the reaction Ta(CH3)F4* + H* → TaF4* + CH4* on Al-terminated Al3Ta(110) | harmonic transition-state theory on optB88-vdW//rev-vdW-DF2 (remark: the same calculation in rev-vdW-DF2 missed its lab check on barriers) | log10 of the reverse rate coefficient in s⁻¹ per surface site at 300 °C, for unit coverages of the reacting species: 0.0
polar orthorhombic (Pca21) Hf0.5Zr0.5O2 with Ba on 3.12% of the cation sites and compensating vacancies on 1.56% of the O sites, stress-free, one quasi-random Zr16Hf15BaO63 cell | r2SCAN+rVV10 | average effective coordination number of O: 3.3 | mean bond length around O: 2.136 Å